compound; space group; case; method; remark; result
ordered InAlSb₀.₅P₂.₅; I4̄m2; -; DFT (r2SCAN); -; formation energy -0.27 eV/atom
Cu₃ZnAl₂; Immm; -; TM; -; density of states within about 0.4 eV of the Fermi level 0.181 states/eV per atom
C₆H₆N₂OSe₂; P2₁; -; rVV10; without LO-TO splitting; highest zone-center phonon frequency 3349 cm-1
LuV₂; P6/mmm; -; MACE-MPA-0 (machine-learned potential); doubtful: it relaxed to a cell whose proportions differ from the given one's by over 8%; volume 18.7 Å³/atom
PdGa; Pm-3m; -; DFT-PBEsol; -; "elastic constant C44 48.00 GPa; Poisson's ratio (Hill average) 0.411; longitudinal speed of sound in a polycrystal 4.458 km/s; transverse speed of sound in a polycrystal 1.729 km/s; elastic Debye temperature 240.1 K"
W₃BC₃; Imm2; -; DFT (r2SCAN); -; volume 10.1 Å³/atom
NiTlTe; C2/m; -; DFT-PBEsol; without LO-TO splitting; highest zone-center phonon frequency 252 cm-1
LaNiO₆Br; P312; -; DFT-PBEsol; "not the ground state; doubtful: two programs disagree under PBEsol"; "Poisson's ratio (Hill average) 0.335; longitudinal speed of sound in a polycrystal 6.106 km/s; transverse speed of sound in a polycrystal 3.043 km/s; elastic Debye temperature 437.7 K"
ordered Si₀.₃₇₅Ge₀.₆₂₅O₂; P1; -; TPSS; -; calculated band gap 3.55 eV
CsPbInCl6; P312; -1.5% biaxial strain in the (0001) plane; mBJ; -; calculated smallest direct gap 4.861 eV
V4C2GaSn; P-6m2; -; MACE-MPA-0 (machine-learned potential); -; bulk modulus 164 GPa
IrB; Cmcm; +1.5% biaxial strain in the (010) plane; HSEsol; -; "density of states within about 0.2 eV of the Fermi level 0.069 states/eV per atom; energy relative to the unstrained cell 9.553 meV/atom; mean in-plane stress, positive in tension 9.256 GPa"
Ba₂InTe₄; P2₁/m; under biaxial strain of +3% in the (001) plane; WC; -; density of states within about 0.4 eV of the Fermi level 0.153 states/eV per atom
Si₃O₄; P2₁/c; -; rVV10; -; volume 10.3 Å³/atom
CoFe₅; Amm2; +2.4% strain along the [100] axis, no transverse cell relaxation; DFT-PBEsol; doubtful; "density of states within about 0.2 eV of the Fermi level 1.176 states/eV per atom; spin polarisation near the Fermi level 5.85 %; largest spin moment on one atom 1.101 μB; energy relative to the unstrained cell 8.682 meV/atom; uniaxial stress, positive in tension 11.24 GPa"
MgZrCu; P4/nmm; -; PET-OMat-S (machine-learned potential); without LO-TO splitting; highest zone-center phonon frequency 245 cm-1